DFT results

[optB88-vdW//rev-vdW-DF2] elementary step *H2O + *O → 2 *OH over Rh(111) (remark: the same calculation in rev-vdW-DF2 missed its lab check; a lower minimum lies just before the saddle): energy barrier measured from the isolated adsorbed reactants = 0.38 eV
[r2SCAN+rVV10//rev-vdW-DF2] SiH2N(C(CH3)(NCH3))(CH3)* → SiHN(C(CH3)(NCH3))(CH3)* + H* on the Ru(0001) surface (remark: not checked against measurements): surface reaction energy ΔE, each adsorbate in its own cell = -0.12 eV
[scalar-relativistic r2SCAN] neutral F atom interacting with a neutral Ar atom in vacuum, lowest state found, a positive value means Ar is the positive end of the dipole: dipole moment at R = 1.4 Å = 0.29 D, dipole moment at R = 1.5 Å = 0.89 D, dipole moment at R = 1.6 Å = 1.30 D, dipole moment at R = 1.8 Å = 1.60 D, dipole moment at R = 2 Å = 1.47 D, dipole moment at R = 2.2 Å = 1.21 D
[scalar-relativistic r2SCAN] neutral He atom interacting with a neutral Hg atom in vacuum, pair energy minus the sum of the isolated-atom energies, lowest state found (remark: not checked against measurements): potential energy of interaction with the atoms 2.4 Å apart = 0.268 eV, potential energy of interaction with the atoms 2.6 Å apart = 0.144 eV, potential energy of interaction with the atoms 2.8 Å apart = 0.077 eV, potential energy of interaction with the atoms 3 Å apart = 0.040 eV
[ωB97M-V//r2SCAN+rVV10] In2O3(111) (bixbyite, Ia-3, fluorinated surface, 3.4 F/nm²), reaction In(NH3)2* + 3 F* → In vacancy + InF3(NH3)2(g) at a top In atom (originally bonded to 3 O and 3 F), 1.78 nm² surface cell (remark: not checked against measurements; a state may be metastable): E_des of the etch product = 3.47 eV
[HSE06 (relaxed in HSE06)] interstitial Cl in amorphous In-Ga oxide (In:Ga = 2:1), at a site where it rests at charge -1 as a chloride ion, with Cl bonded to Ga at 2.51 Å, Fermi level at the conduction band minimum, against ½Cl2 (remark: a learned potential made the glass; not checked against measurements; one site in one model): formation energy in charge state -1 = -0.11 eV
[transition-state theory on rev-vdW-DF2//r2SCAN+rVV10] bare W(110), reaction MoCl5 → MoCl4* + Cl* at a full inhibitor layer of 3-hexyne (bound by hexyne → C6H9* + ½ H2; 3.4 per nm²), 1.48 nm² cell, gas at 10 Pa (remark: not checked against measurements; each molecule is taken to wait as the bound ion; from a constrained structure, not a true saddle; the adsorbed precursor is ionized, so this holds only at about one per cell; the inhibitors move aside, over an unknown barrier; the top may be a constrained point on the way into the layer; with estimated vibrations): activation energy for reaction out of the adsorbed state from the Arrhenius equation at 400 °C = 1.82 eV, log10[k(400 °C)/s⁻¹] for the adsorbed precursor state reacting = -1.5, log10 of the gross forward rate per site in s⁻¹ at 400 °C, not corrected for the reverse reaction = -6.1
[PBE0-D3(BJ)] gaseous SnCpMe3: shortest Sn–C bond distance between the central atom and a ligand = 2.134 Å, largest Sn-C separation between central Sn and a ligand C = 3.627 Å, IAO partial charge of the central Sn atom = 1.22 e, Bader partial charge on the Sn centre = 1.61 e